Simulation summary

1. MgPbSSe [P4/mmm]: hybrid DFT (HSE06) shear modulus (Hill average) 35.78 GPa, Young's modulus (Hill average) 89.25 GPa, elastic constant C11 100.9 GPa, elastic constant C12 50.30 GPa, elastic constant C13 20.98 GPa, elastic constant C33 143.6 GPa
2. CaNiSi2 [R3m]: SevenNet-0 (machine-learned potential) shear modulus (Hill average) 26.56 GPa, Young's modulus (Hill average) 70.97 GPa, elastic constant C11 126.2 GPa, elastic constant C12 70.62 GPa, elastic constant C13 48.81 GPa, elastic constant C33 84.27 GPa
3. InBiTe2 [R-3m]: PET-MAD-S 1.6 (machine-learned potential) shear modulus (Hill average) 16.30 GPa, Young's modulus (Hill average) 41.72 GPa, elastic constant C11 59.13 GPa, elastic constant C12 16.88 GPa, elastic constant C13 24.71 GPa, elastic constant C33 37.44 GPa
4. PbSn2Te3 [P-3m1]: DFT (r2SCAN) shear modulus (Hill average) 29.24 GPa, Young's modulus (Hill average) 71.65 GPa, elastic constant C11 80.42 GPa, elastic constant C12 17.62 GPa, elastic constant C13 31.93 GPa
5. MoCo2 [Fd-3m]: SevenNet-0 (machine-learned potential) shear modulus (Hill average) 63.72 GPa, Young's modulus (Hill average) 177.0 GPa, elastic constant C11 329.9 GPa, elastic constant C12 233.4 GPa, elastic constant C44 76.78 GPa, Poisson's ratio (Hill average) 0.389
6. YAgSe2 [C2/m]: MACE-MPA-0 (machine-learned potential) shear modulus (Hill average) 16.41 GPa, Young's modulus (Hill average) 42.84 GPa, highest zone-centre vibration of the computed cell 190.1 cm⁻¹, Poisson's ratio (Hill average) 0.305, longitudinal speed of sound in a polycrystal 3.275 km/s, transverse speed of sound in a polycrystal 1.734 km/s
7. CaAuZn2Sn [I4mm]: MACE-MPA-0 (machine-learned potential) shear modulus (Hill average) 14.75 GPa, Young's modulus (Hill average) 40.47 GPa, elastic constant C11 59.17 GPa, elastic constant C12 42.89 GPa, elastic constant C13 49.47 GPa, elastic constant C33 88.80 GPa
8. Mg3RuGa3Ge2 [P-62m]: MACE-MPA-0 (machine-learned potential) shear modulus (Hill average) 19.65 GPa, Young's modulus (Hill average) 53.42 GPa, elastic constant C11 80.61 GPa, elastic constant C12 56.09 GPa, elastic constant C13 54.08 GPa, elastic constant C33 79.51 GPa